Simulation summary

rev-vdW-DF2 predicts that the band of the Hf-Cl stretch of Cl bonded to Hf (mixed with the antisymmetric Hf-O stretch of OH bonded to two Hf; the higher in wavenumber of 2 such; one mode per cell) at the reacting site after the step O-HfCl3* + H2O → O-HfCl2(OH)* + HCl (earlier: HfCl4 binds at O-H and loses Cl as HCl) on amorphous HfO2 with a surface OH density of 6.7 nm⁻² (1.2 nm² supercell) (remark: one small patch, and a learned potential made the glass; the product may have lower forms) has a mean length of the stretching bonds of 2.373 Å.
rev-vdW-DF2//r2SCAN+rVV10 gives the reaction Si* + Htfac(g) → Si(tfac)* + H* (on O) (tfac = trifluoroacetylacetonate) at a top Si atom (originally bonded to 4 O) on amorphous SiO2 with 1.4 free OH groups per square nanometre (surface unit cell of 1.45 nm²) (remark: not checked against measurements; one patch of a glass that a learned potential made; the site is in a strained three-membered ring; the surface is metastable, as it has a lower form) a reaction energy of the ligand's uptake of -1.37 eV.